Computed values

Calculations on Cr2HfAlN4 in P2/m, monoclinic with PET-OMat-S (machine-learned potential) yield a K0 of 256 GPa. Calculations on YLuAl2O6 in P-3m1, trigonal ((0001) biaxial strain, ε = +1.6%) with HSE06@PBE yield a calculated minimum direct band gap of 5.567 eV. Calculations on α-MnS in Fm-3m, cubic (at p = 12 GPa) with revPBE (remark: not the ground state) yield a DOS within ~0.2 eV of EF of 0.602 states/eV per atom, a Fermi velocity averaged over the Fermi surface of 5.921 10⁵ m/s, a spin polarization P close to the Fermi level of -20.01 % and a highest spin moment of any atom of 3.726 μ_B. Experimentally, MnS (α, Fm-3m) at ambient pressure has an ordered moment of 5 μB (for Mn, 4.2 K). Calculations on 2H-SnS2 in P-3m1 (-1% uniaxial strain along [1-100]) with r2SCAN+D3(BJ) yield a strain energy Es of 0.942 meV per atom and a uniaxial stress σ (positive in tension) of -1.286 GPa. With PET-MAD-S 1.6 (machine-learned potential), we obtain for InGaZnO4 in R3m, rhombohedral (-1% uniaxial deformation along [11-20]) a strain energy Es of 0.607 meV per atom and a uniaxial stress σ (positive in tension) of -1.688 GPa. With rev-vdW-DF2, we obtain for LiSbO2 in P4mm (+0.8% uniaxial strain along [110]) a ⟨ε⊥⟩ of -0.507 %. Calculations on GaBC in P-6m2 (on the lattice of AlBC) with r²SCAN yield a DOS within ~0.2 eV of EF of 0.174 states/eV per atom and a Fermi velocity averaged over the Fermi surface of 10.85 10⁵ m/s. Calculations on BaSrHfTiO6 in Pmmm, orthorhombic (-1% uniaxial deformation along [001]) with AM05+U yield a strain energy Es of 1.199 meV per atom and a uniaxial stress σ (positive in tension) of -2.724 GPa. Calculations on Au2AgIn in P-6m2, hexagonal with GGA-PBE yield a DOS within ~0.2 eV of EF of 0.287 states/eV per atom and a Fermi velocity averaged over the Fermi surface of 10.39 10⁵ m/s. With revTPSS, we obtain for Ba2TiSnO6 in P4/mmm, tetragonal a hole effective mass mh* harmonically averaged over directions of 1.253 m_0. With GGA-PBE, we obtain for BaSrZr2O6 in Pmm2, orthorhombic a CBM effective mass of 0.60 m_0. With GGA-PBEsol, we obtain for FePtB in Cm, monoclinic (remark: doubtful: it includes the strain energy of another functional's geometry) a formation energy per atom of -0.11 eV/atom.